We ran r2SCAN meta-GGA on KCoTaS3 (P21/m) and found that its states at the Fermi level is 0.16 per eV per atom.

When Mn3Pt12In (P4/mmm) is calculated with r2SCAN meta-GGA, the states at the Fermi level is 0.75 per eV per atom.

We ran r2SCAN meta-GGA on Ca4MgIn (C2/m) and found that its states at the Fermi level is 0.69 per eV per atom.

When La2Nb2O5S2 (I4/mmm) is calculated with r2SCAN meta-GGA, the states at the Fermi level is 0.19 per eV per atom.

We ran r2SCAN meta-GGA on Gd2Co2Al (Immm) and found that its states at the Fermi level is 0.76 per eV per atom.

When NiPSe (P21/c) is calculated with r2SCAN meta-GGA, the states at the Fermi level is 0.52 per eV per atom.

We ran r2SCAN meta-GGA on SrYPt2P2 (P-3m1) and found that its states at the Fermi level is 0.18 per eV per atom.

We ran r2SCAN meta-GGA on Hf3Co8Ga (R3m) and found that its states at the Fermi level is 0.87 per eV per atom.